Task: estimate the r2SCAN+rVV10 with HSE06 band edges result for KNbO3(010) (Amm2) deposited on SrNb2O6(010) (P21/c).
Answer: valence-band offset (KNbO3 minus SrNb2O6) 0.317 eV and conduction-band offset (KNbO3 minus SrNb2O6) -0.902 eV

Task: estimate the r2SCAN+rVV10 with HSE06 band edges result for ZnF2(101) (P42/mnm) deposited on Nb2O5(100) (C2/c).
Answer: valence-band offset (ZnF2 minus Nb2O5) -0.998 eV and conduction-band offset (ZnF2 minus Nb2O5) 1.05 eV

Task: estimate the r2SCAN+rVV10 with HSE06 band edges result for Zn3P2(001) (P42/nmc) deposited on NaErS2(10-14) (R-3m) (remark: 4f levels left out).
Answer: valence-band offset (Zn3P2 minus NaErS2) 2.48 eV and conduction-band offset (Zn3P2 minus NaErS2) 0.510 eV

Q: What does r2SCAN+rVV10 with HSE06 band edges give for SrMnO3(110) (Pm-3m) deposited on CeO2(110) (Fm-3m)?
A: The valence-band offset (SrMnO3 minus CeO2) is 0.0428 eV and the conduction-band offset (SrMnO3 minus CeO2) is -1.48 eV.

Q: What does r2SCAN+rVV10 with HSE06 band edges give for F-43m ZnS(110) on P42/mnm SnO2(110), fit 2?
A: The valence-band offset (ZnS minus SnO2) is 1.36 eV and the conduction-band offset (ZnS minus SnO2) is 1.91 eV.

Task: estimate the r2SCAN+rVV10 with HSE06 band edges result for MgF2(101) (P42/mnm) deposited on La4Ti3O12(01-12) (R-3).
Answer: valence-band offset (MgF2 minus La4Ti3O12) -2.25 eV and conduction-band offset (MgF2 minus La4Ti3O12) 2.89 eV

Task: estimate the r2SCAN+rVV10 with HSE06 band edges result for SnS2(0001) (P-3m1) deposited on Nb2O5(001) (C2/c).
Answer: valence-band offset (SnS2 minus Nb2O5) 1.59 eV and conduction-band offset (SnS2 minus Nb2O5) -0.237 eV

Task: estimate the r2SCAN+rVV10 with HSE06 band edges result for NaCl(110) (Fm-3m) deposited on Bi2Se3O10(110) (C2/c).
Answer: valence-band offset (NaCl minus Bi2Se3O10) 0.0303 eV and conduction-band offset (NaCl minus Bi2Se3O10) 2.02 eV

Q: What does r2SCAN+rVV10 with HSE06 band edges give for LiCl(100) (Fm-3m) deposited on Lu2O3(100) (Ia-3)?
A: The valence-band offset (LiCl minus Lu2O3) is -0.761 eV and the conduction-band offset (LiCl minus Lu2O3) is 1.42 eV.

Q: What does r2SCAN+rVV10 with HSE06 band edges give for P-3m1 Tm2O2S(01-11) on I-42d CaGeN2(100) (remark: 4f levels left out)?
A: The valence-band offset (Tm2O2S minus CaGeN2) is -0.350 eV and the conduction-band offset (Tm2O2S minus CaGeN2) is -0.227 eV.

Task: estimate the r2SCAN+rVV10 with HSE06 band edges result for SrF2(110) (Fm-3m) deposited on Cu2CdSnS4(001) (I-42m).
Answer: valence-band offset (SrF2 minus Cu2CdSnS4) -3.91 eV and conduction-band offset (SrF2 minus Cu2CdSnS4) 4.09 eV

Q: What does r2SCAN+rVV10 with HSE06 band edges give for SrHfO3(001) (Pnma) deposited on GaAs(110) (F-43m)?
A: The valence-band offset (SrHfO3 minus GaAs) is -3.65 eV and the conduction-band offset (SrHfO3 minus GaAs) is 0.786 eV.

Task: estimate the r2SCAN+rVV10 with HSE06 band edges result for Fm-3m PbF2(111) on R-3m Bi2GeTe4(0001).
Answer: valence-band offset (PbF2 minus Bi2GeTe4) -2.10 eV and conduction-band offset (PbF2 minus Bi2GeTe4) 2.98 eV

Task: estimate the r2SCAN+rVV10 with HSE06 band edges result for P42/mnm SnO2(110) on P42/mnm MnF2(110).
Answer: valence-band offset (SnO2 minus MnF2) -0.859 eV and conduction-band offset (SnO2 minus MnF2) -2.82 eV

Q: What does r2SCAN+rVV10 with HSE06 band edges give for RbI(100) (Fm-3m) deposited on BiGaO3(001) (Pcca)?
A: The valence-band offset (RbI minus BiGaO3) is 0.231 eV and the conduction-band offset (RbI minus BiGaO3) is 1.90 eV.

Task: estimate the r2SCAN+rVV10 with HSE06 band edges result for HgF2(111) (Fm-3m) deposited on MoSe2(0001) (P63/mmc).
Answer: valence-band offset (HgF2 minus MoSe2) -2.28 eV and conduction-band offset (HgF2 minus MoSe2) -1.20 eV

Task: estimate the r2SCAN+rVV10 with HSE06 band edges result for YN(100) (Fm-3m) deposited on Y2Ti2O7(110) (Fd-3m), fit 2.
Answer: valence-band offset (YN minus Y2Ti2O7) 2.51 eV and conduction-band offset (YN minus Y2Ti2O7) -0.925 eV

Q: What does r2SCAN+rVV10 with HSE06 band edges give for LiF(100) (Fm-3m) deposited on Bi12SiO20(100) (I23), fit 2?
A: The valence-band offset (LiF minus Bi12SiO20) is -2.80 eV and the conduction-band offset (LiF minus Bi12SiO20) is 5.68 eV.

Q: What does r2SCAN+rVV10 with HSE06 band edges give for ZrSiO4(100) (I41/amd) deposited on Ba4Ta2O9(10-12) (P63/m)?
A: The valence-band offset (ZrSiO4 minus Ba4Ta2O9) is -0.858 eV and the conduction-band offset (ZrSiO4 minus Ba4Ta2O9) is 0.0318 eV.

Task: estimate the r2SCAN+rVV10 with HSE06 band edges result for P63/mmc Li3P(10-10) on P63/mmc SrCuAs(10-12), fit 3.
Answer: valence-band offset (Li3P minus SrCuAs) -0.988 eV and conduction-band offset (Li3P minus SrCuAs) -0.228 eV

Task: estimate the r2SCAN+rVV10 with HSE06 band edges result for SiO2(001) (I-42d) deposited on AlP(100) (F-43m).
Answer: valence-band offset (SiO2 minus AlP) -3.55 eV and conduction-band offset (SiO2 minus AlP) 2.01 eV

Q: What does r2SCAN+rVV10 with HSE06 band edges give for LiCl(100) (Fm-3m) deposited on CuGaSe2(103) (I-42d)?
A: The valence-band offset (LiCl minus CuGaSe2) is -3.19 eV and the conduction-band offset (LiCl minus CuGaSe2) is 3.34 eV.

Q: What does r2SCAN+rVV10 with HSE06 band edges give for MgCl2(0001) (P-3m1) deposited on ZrS2(0001) (P-3m1)?
A: The valence-band offset (MgCl2 minus ZrS2) is -2.18 eV and the conduction-band offset (MgCl2 minus ZrS2) is 3.15 eV.

Q: What does r2SCAN+rVV10 with HSE06 band edges give for Ca2Ge(100) (Pnma) deposited on SrSi6N8(100) (Imm2), fit 2?
A: The valence-band offset (Ca2Ge minus SrSi6N8) is 2.77 eV and the conduction-band offset (Ca2Ge minus SrSi6N8) is -0.980 eV.